First-principles data

Pt3V2 (I4/mmm, tetragonal) by MACE-MPA-0 (machine-learned potential) → atomic volume 14.6 Å³ per atom
AgI6InNaY (R3, rhombohedral), +1% (0001) biaxial strain by PET-MAD-S 1.6 (machine-learned potential) → atomic volume 39.7 Å³ per atom
N2Zr3 (R-3m, rhombohedral) by PET-MAD-S 1.6 (machine-learned potential) → atomic volume 15.0 Å³ per atom
AgGa2Zr (P4/mmm, tetragonal) by optB86b-vdW → atomic volume 17.4 Å³ per atom
ordered In0.5Al0.25Ga0.25S0.5Se0.5 (Pm, monoclinic) by rVV10 → atomic volume 26.4 Å³ per atom
MgPb2SSe3Sn (Pm, monoclinic) by HSE06 → atomic volume 26.4 Å³ per atom
Cs2MgSnTe4 (I-42m, tetragonal) by rMS-RPBEl → atomic volume 44.5 Å³ per atom
TiV3In2C2 (P3m1) by r2SCAN → atomic volume 13.6 Å³ per atom
Ca3Ga2O6 (I4/mmm), at 9 GPa by MACE-MPA-0 (machine-learned potential) → atomic volume 12.0 Å³ per atom
Cd2MgSe5Sn2 (R3m, rhombohedral) by PBEsol → atomic volume 23.5 Å³ per atom
TiCu3 (Pmmn), -1.5% uniaxial strain along [100] by HSE12 → atomic volume 12.8 Å³ per atom
ReNi2 (Cmcm) by HISS → atomic volume 11.5 Å³ per atom